DFT results

Formula & Symmetry & Case & Functional & Remark & Result \\
\hline
perovskite SrTiO3 with 2 Y substituting for Sr and 1 Sr vacancy per 4 formula units & - & most stable configuration found, stress-free, Pm symmetry, pseudocubic setting (a ≤ b ≤ c) & PBEsol on r2SCAN+rVV10 geometries & not checked against measurements & mean Born effective charge of Ti along a 6.08 e; mean Born effective charge of Ti along b 6.04 e; mean Born effective charge of Ti along c 6.68 e; mean Born effective charge of O along a -2.88 e; mean Born effective charge of O along b -2.89 e; mean Born effective charge of O along c -3.05 e \\
Σ53 (6-41)[11-2] symmetric tilt grain boundary in rock-salt TiN & - & - & RPBE & not checked against measurements & grain boundary energy 2.038 J/m² \\
oxygen vacancy with 2 incorporated fluorine atoms near the interface of amorphous HfO2 on amorphous InGaZnO4 & - & within non-crystalline InGaZnO4, 6.3 Å from interface no. 1 & HSE06 & one site in one model; shallow levels aren't counted & stable charge across the gap of amorphous InGaZnO4 0.00 e \\
monoclinic zirconia & - & C dopant on an O site (C_{O}), charge +2, spin 1, on the O site with 3 Zr at a mean 2.09 Å, about C1 symmetry, nucleus: Zr with 6 O at 2.09 to 2.26 Å and 1 C at 2.37 Å, 2.37 Å from the atom with the most spin & PBEsol on HSE06 geometries & this charge is never the stable one; the ground state is unsure; the isotropic part lacks core polarization & axial ⁹¹Zr hyperfine coupling b (A∥ = a + 2b) -6.42 MHz \\
normal Si-Si bond with added oxygen near the Si(001)/SiO2 interface in model 3 & - & depth in Si = 1.6 Å, relative to interface 1 & HISS & one site in one model; one charge is only metastable; the same calculation in HSE06 missed its lab check & transition level above valence band of Si (+1/0) -1.03 eV \\
pristine Rh(111) & - & H2 adsorbed, 0.99 nm² supercell, gas pressure 10 Pa & transition-state theory on r2SCAN+rVV10 & r2SCAN+rVV10's magnetism here may be an artefact; the adsorbed molecule has a nearly broken bond & log10 of the equilibrium fractional coverage by the intact molecule, ignoring reactions (250 °C) -3.1 \\
Si–O bond cleavage in SiF3-OSi(OH)3 (a cluster model of SiO2) by H2PO4⁻ in aqueous solution & - & associative attack at 1 molar etchant, with 3 more water molecules included explicitly & r2SCAN-D4/SMD//B3LYP-D4 & this method missed its lab check & Gibbs energy of the reactant complex relative to the separated reactants (25 °C) -14.2 kJ/mol; Gibbs energy of the first intermediate relative to the separated reactants (adduct, 25 °C) -32.8 kJ/mol; Gibbs energy of the second transition state relative to the separated reactants (Si-O forms, 25 °C) -8.2 kJ/mol; Gibbs energy of the second intermediate relative to the separated reactants (adduct, 25 °C) -18.3 kJ/mol; Gibbs energy of the third intermediate relative to the separated reactants (adduct, 25 °C) -15.9 kJ/mol; Gibbs energy of the fourth transition state relative to the separated reactants (H transfer, 25 °C) -5.5 kJ/mol \\
zinc-blende InP & F-43m & interstitial B, with the pure elements as reservoirs & r2SCAN+rVV10 with HSE06 band edges & a lower state may be missing; not checked against measurements & formation energy with Fermi level in mid gap 3.35 eV; most stable charge with Fermi level in mid gap 1 e \\